First-principles data

crystal; symmetry; case; functional; remark; result
amorphous oxide with a metal composition of In:Ga:Zn = 2:3:1; -; "O atom (bonded to 1 In and 3 Ga; 3.08 Å from the defect) at interstitial H (charge +1; as a hydroxyl; nearest metals Zn at 2.5 Å, In at 2.7 Å, Zn at 2.7 Å, In at 2.8 Å and Ga at 3.1 Å)"; HSE06 on r²SCAN geometries; "such values missed their lab check; a learned potential made the glass; includes a lasting rearrangement of the glass"; ¹⁷O quadrupolar coupling constant C_Q -1.73 MHz
Al on S's site in free-standing monolayer 1T-HfS2; -; -; rev-vdW-DF2; "depends on the cell's size; not checked against measurements"; formation energy, neutral charge state, elemental references fcc Al and α-S 4.18 eV
metal-insulator-metal stack (amorphous HfO2, TaN(001) electrodes, O excess of 4.8 atoms/nm²); -; "Hf atom (bonded to 6 O at 1.98 to 2.28 Å; bonded to the added O; 3.0 Å into the amorphous HfO2 from the electrode's outer plane) at interstitial O (1.9 Å into the amorphous HfO2 from the electrode's outer plane) in a stack"; r²SCAN ΔSCF; "atoms' shifts narrowly missed their lab check; one small model of the interface; the stack has a lower, rebuilt form; includes a wider rearrangement of the stack; without the defect, a final state screened by an electron from the metal, up to 1 eV under the poorly screened one; a final state screened by an electron from the metal, up to 1 eV under the poorly screened one; the frozen core made Hf's shifts 21% too large in test molecules"; Hf 4f chemical shift relative to the same atom in the absence of the defect -0.09 eV
diffusion of the interstitial O along the coincidence interface of RuAl(110) with O-terminated α-quartz SiO2(0001); -; matched at 10:6 surface cells, rotated by 0°, SiO2 strained by 1.1% and -1%; DFT-PBEsol; "the same calculation in r2SCAN missed its lab check; an idealized interface; not relaxed in its magnetic state; the interface was relaxed in a higher electronic state"; "diffusion barrier along [001] 2.35 eV; diffusion barrier along [1-10] 2.03 eV; lowest-direction migration energy relative to bulk 0.65 eV; migration barrier in the easiest direction minus the bulk's, plus the segregation energy -2.50 eV"
amorphous indium-gallium oxide (3:1 In:Ga); -; "O atom (bonded to 4 In; 3.13 Å from the defect) at an O vacancy (charge +2; the missing O was bonded to 3 In and 1 Ga; nearest metals In at 2.1 Å, Ga at 2.4 Å, In at 2.5 Å, In at 2.7 Å and Ga at 3.3 Å)"; DFT-r2SCAN; "not checked against measurements; a learned potential made the glass; without the cell's charged background, about 0.2 eV higher per unit of positive charge; with the core hole its sign may differ"; "initial-state O 1s binding energy relative to the average for oxygen in the defect-free film 0.20 eV; initial-state chemical shift of the O 1s XPS binding energy from the same atom's defect-free value -0.03 eV"
aqueous species Cu(C10H8N2)(H2O)2⁺; -; "distorted tetrahedral, singlet, ligand bound by 2 ring N; ligand, in any protonation state: 2,2′-bipyridine"; B3LYP-D4/C-PCM with no outer waters; -; "shortest bond length from Cu to the ligand's ring N 2.060 Å; longest bond length from Cu to the ligand's ring N 2.068 Å; r_min(Cu–O_water) 2.143 Å; longest Cu–O(H2O) bond 2.169 Å"
monoclinic ZrO2; P21/c; Ge on Zr's site next to N on O's site, in its lowest form at each charge; DFT-r2SCAN; not checked against measurements; "relaxation volume for q = +1, EF at the VBM -0.2 Å^3; ΔV_rel (q = +1, EF = EC) -0.1 Å^3; dΔE_f/dε for (001) in-plane biaxial strain (positive in tension), q = +1, εF = 0 at the VBM 86 meV/%; strain sensitivity of the charged-state formation energy at the VBM, q = +1, uniaxial tensile stress along [100], signed per unit tensile strain 24 meV/%"
hydroxylated (101) face of α-cristobalite SiO2 with 4.9 OH nm⁻² present as single silanols; -; "band of the rock of CH3 bonded to Si (the highest in wavenumber of 3 such; 3 modes per cell) at the reacting site before the step O-SiMe3* + Sn(NMe2)4 → O-Sn(NMe2)3* + SiMe3(NMe2) (earlier: SiMe3(NMe2) binds at O-H and loses NMe2 as HNMe2), 1.6 nm² surface cell"; DFT-PBEsol; such values missed their lab check in r2SCAN+rVV10; intensity-weighted average harmonic wavenumber 831 cm⁻¹
antimony telluride; -; recoiling Te atom, tetradymite structure, 3-fold coordinated by Sb, 140-atom supercell at 0 K, r2SCAN+rVV10 lattice constants, recoil ~3° from [10-10] and 64° from a bond direction, impact parameter 1.8 Å with the Sb atom 4.9 Å ahead, single trajectory at 8.29 eV recoil energy; HSE06 on r²SCAN geometries; not checked against measurements; highest potential energy of any trajectory frame, referenced to the ideal crystal 5.75 eV
bixbyite indium oxide; No. 206; Ag_In center, In site surrounded by 6 O atoms averaging 2.19 Å away, m_tot(q = 0) = 0 μB, m_tot(q = -1) = 1 μB; DD-r²SCAN + one-dimensional multiphonon theory with HSE06 coupling; "depends on where the coupling is taken; such values missed their lab check badly, and real capture can be far faster"; direct multiphonon electron capture cross-section at 300 K, charge state 0 4.9e-19 cm²
the gas-phase oxidative addition Ir(hfac)(CO)2 + SiH4 → IrH(SiH3)(hfac)(CO)2; -; hfac: hexafluoroacetylacetonate; ωB97X-D3(BJ); -; "q_Hirshfeld(Ir) in the first reactant 0.10 e; Si–H bond length (reacting bond, second reactant) 1.48 Å; Si-H Mayer BO (reacting bond, reactant 2) 0.96; Hirshfeld charge on Si in the second reactant 0.29 e"
the reaction SiHCl3* → SiHCl2* + Cl* on Si-terminated tetragonal WSi2(112) precovered with 14.5 F per nm²; -; 1.24 nm² cell; rev-vdW-DF2; "this method missed its lab check on clean surfaces' barriers; the layer has a lower arrangement that the search missed; the surface itself rearranges; counts from the reactant's rearranged layer; the top may be too high, as its layer is in a higher form than the reactant's; may include a further rebuilding of the surface; only an estimate, as no saddle converged; it binds differently on the clean surface"; coverage-induced shift of the transition-state energy from its clean-surface value, both relative to the gas phase 1.78 eV
the aqueous cleavage of the Ge-Si bond of GeH2(SiH3)-SiH3 (a cluster model of SiGe) by F⁻; -; 2 further explicit waters, etchant at 1 mol/L, an alternative to the lowest path found, direct path with no adduct; r²SCAN-D4/SMD//B3LYP-D4; "this method missed its lab check; ωB97M-V's barriers for Ge and SiGe are far above those from measured etch rates"; largest free energy barrier at 25 °C measured from the reactants or any preceding minimum 154.8 kJ/mol
hydroxylated monoclinic HfO2(-111), with 2.3 terminal OH and 2.3 bridging OH per nm²; -; band of the symmetric Mo-O stretch of O bonded to Hf and Mo (one mode per cell) at the reacting site before the step O-H* + O-MoO2Cl* → (O)2MoO2* + HCl (earlier: MoO2Cl2 binds at O-H and loses Cl as HCl), 1.3 nm² cell; rev-vdW-DF2; "not checked against measurements; other bonds also changed, which the equation doesn't show"; surface-normal component of the infrared intensity per cell 24 km/mol
an adatom of Pt on free-standing monolayer PdSe2 (pentagonal); -; -; DFT-HSE06; "the same atoms are lower as another defect; such sites, shapes and spins missed their lab check"; "total magnetic moment (spin only) in charge state -1 1 μB; d(Pt–Se) to the nearest neighbour at q = -1 2.36 Å; Bader (QTAIM) charge of the Pt atom, q = -1 -0.06 e; total magnetic moment (spin only) in charge state -2 0.0 μB; d(Pt–Se) to the nearest neighbour at q = -2 2.35 Å; Bader (QTAIM) charge of the Pt atom, q = -2 -0.11 e"
tantalum nitride; No. 187; free-standing 1.3 nm thick (0001) film, 9 atomic layers, Ta-terminated on both sides, ordered Cl adlayer of 6.7 atoms/nm² on the top surface; RPBE on rescaled r²SCAN geometries; this method missed its lab check on elements' work functions; average work function of the top and bottom surfaces 4.46 eV
Cu; Fm-3m; Co-Cl pair (Co on Cu's site and Cl on Cu's site), 108-site supercell, 4.39 Å apart, on lattice sites 4.37 Å apart, sharing 2 host neighbours; DFT-r2SCAN; -; "relaxation volume difference ΔΩ_rel (pair minus sum of isolated defects) -0.1 Å^3; maximum host-atom displacement 0.09 Å; QTAIM atomic charge q(Co) 0.20 e; shortest Co-Cu interatomic distance 2.50 Å; distance of the cobalt atom from its nominal lattice position 0.01 Å; QTAIM atomic charge q(Cl) -0.61 e"
NH2/H-terminated Si(100)-(2×1) (one of each per dimer, all NH2 on the same side of the dimer row); -; "C atom (bonded to 2 H, C and Al; one of 3 alike) of intact adsorbed AlEt3, θ = 0.85 nm⁻²"; r²SCAN ΔSCF on r²SCAN+rVV10 geometries; not checked against measurements; "C 1s binding energy shift relative to C bonded to 2 H, C and Al in gas-phase triethylaluminum -2.11 eV; initial-state C 1s CLS referenced to C bonded to 2 H, C and Al in AlEt3 vapor -1.01 eV; screening part of the C 1s shift with respect to C bonded to 2 H, C and Al in gaseous triethylaluminium -1.10 eV"
Si–O bond cleavage in Si(OH)F2-OSiH3 (a cluster model of SiO2) by HF in aqueous solution; -; with 4 extra explicit water molecules and 1 M etchant, via an associative route; ωB97M-V/C-PCM//B3LYP-D4; "this method missed its lab check; the change with temperature is unreliable"; log₁₀(k_TST/s⁻¹) per bond (80 °C, [etchant] = 1 M) 4.0
reaction H2* → 2 H* on Ru(10-15) precovered with 1.2 cymene per nm²; -; 1.69 nm² cell, cymene: p-cymene; rev-vdW-DF2; -; "TS bond distance of the cleaving H–H bond 1.11 Å; ν_imag of the transition state (magnitude, slab frozen) 606 cm⁻¹; transition-state net Bader charge of the adsorbate -0.17 e; zero-point energy correction to the forward activation energy -0.05 eV"
reaction MoO2(acac)2* → MoO2(CH3C(O)CC(CH3)O)(acac)* + H* on Mo(110) precovered with 3.4 C2H5 per nm²; -; 1.75 nm² cell, acac: acetylacetonate; RPBE//rev-vdW-DF2; -; "forward barrier Ea,fwd, referenced to the adsorbed reactant 0.76 eV; Ea,app (from the gas-phase reactant) -0.15 eV; coverage-induced shift of the transition-state energy from its clean-surface value, both relative to the gas phase 1.89 eV"
ordered Mg0.5Zn0.5O; No. 26; Co_i center, ordered alloy; r²SCAN with HSE06 band edges; "a lower state may be missing; less sure for a partly filled d or f shell; an unsure finite-size correction; the host's gap may be too narrow"; "(+3/+2) defect level above the top of the valence band 0.31 eV; (+3/+2) defect level below the bottom of the conduction band 3.56 eV; (+2/+1) defect level above the top of the valence band 2.42 eV; (+2/+1) defect level below the bottom of the conduction band 1.44 eV"
GaN(10-10), with one F on each top Ga and one H on each top N; -; "surface F atom (bonded to Ga, and to Hf of the adsorbate; level with the adsorbate-free surface's top heavy atom) beside reacted HfCl4 (turned into Cl4FHf (with F from the slab, on F and Ga)), θ = 1.01 nm⁻²"; HSE06 ΔSCF on r²SCAN+rVV10 geometries; "its lab check passed, but had no case like this; other products may be lower"; F 1s core-level binding energy (CLBE, from the surface's pre-adsorption vacuum level, aligned to one measured peak) 691.70 eV
gaseous Bi(NMe2)3; -; name: tris(dimethylamido)bismuth; binary-encounter-Bethe (BEB) theory on G0W0 levels//ωB97X-D3(BJ); not checked against measurements; "total electron impact ionisation cross-section at 8 eV 0.116 Å²; total electron impact ionisation cross-section at 10 eV 1.18 Å²; total electron impact ionisation cross-section at 12 eV 2.73 Å²; total electron impact ionisation cross-section at 15 eV 5.94 Å²; total electron impact ionisation cross-section at 20 eV 13.0 Å²; total electron impact ionisation cross-section at 30 eV 22.9 Å²"